First-principles data

Formula, System, Method, net unpaired spin inside the atomic Voronoi polyhedron [electrons], p-projected spin magnetization within the atom's PAW sphere [electrons], Atomic d spin population ρd (PAW sphere) [electrons]
Si, "(V_Si + In_Si) complex, charge -2, spin 1/2, about C2h symmetry, nucleus: Si with 4 Si at 2.35 to 2.37 Å, 2.35 Å from the atom with the most spin, mean of 4 alike", HSE, 0.017, 0.005, 0.001